Simulation summary

According to r2SCAN, GdRu2Si2 (I4/mmm) has a shear modulus G of 86.8 GPa, an E of 219 GPa, a Poisson coefficient of 0.26, a crystallographic density D$_{x}$ of 8.25 g/cm^3, a bulk modulus −V(∂P/∂V) of 154 GPa and a universal anisotropic index of 0.22.